Calculated properties

strained cells' levels (r2SCAN, without spin-orbit coupling) run on Al2CaP2 (space group P63/mmc, No. 194) finished: electron DP constant = 4.0 eV
strained cells' levels (r2SCAN, without spin-orbit coupling) run on SiBr2Cl (space group C2/m) finished: electron DP constant = 0.8 eV
strained cells' levels (r2SCAN, without spin-orbit coupling) run on monoclinic zinc tungsten oxide finished: electron DP constant = 1.1 eV
strained cells' levels (r2SCAN, without spin-orbit coupling) run on CuPbAsO4 (space group P-1, No. 2) finished: electron DP constant = 1.0 eV
strained cells' levels (r2SCAN, without spin-orbit coupling) run on SrGeSe2 (space group Pmc21, No. 26) finished: electron DP constant = 2.3 eV
strained cells' levels (r2SCAN, without spin-orbit coupling) run on ZnGeAsP (space group I212121) finished: electron DP constant = 5.8 eV
strained cells' levels (r2SCAN, without spin-orbit coupling) run on kesterite CZGeS finished: electron DP constant = 6.7 eV